DFT results

a free-standing (-111) film of 6 cation layers cut from monoclinic (P21/c) Hf0.5Zr0.5O2, Hf and Zr in alternate planes, bare, doped with 1 Ti for Hf per 44 Å² cell, dopants in the second cation layer
functional: one-shot HSE06 on r2SCAN+rVV10 orbitals and geometries
remark: not checked against measurements
dopant solution energy (rutile TiO2 consumed, monoclinic HfO2 formed): 0.419 eV per Ti

freestanding ZrO2 membrane with (101) faces and 6 cation layers, derived from the tetragonal P42/nmc polymorph, indexed on a 3.6 × 3.6 × 5.2 Å cell, bare, doped with 1 Ti for Zr per 45 Å² cell, dopants in the middle layers
functional: one-shot HSE06 on r2SCAN+rVV10 orbitals and geometries
remark: not checked against measurements
dopant solution energy (rutile TiO2 consumed, monoclinic ZrO2 formed): 0.301 eV per Ti

substrate-free HfO2 film 6 cation layers thick, cut parallel to the (001) plane of the monoclinic P21/c crystal, 2×1 cell, bare, doped with 1 Ti for Hf per 53 Å² cell, dopants in the middle layers
functional: r2SCAN on r2SCAN+rVV10 geometries
remark: not checked against measurements
dopant solution energy (rutile TiO2 consumed, monoclinic HfO2 formed): 0.275 eV per Ti
magnitude of the doping-induced change in the vacuum-level step: 0.01 eV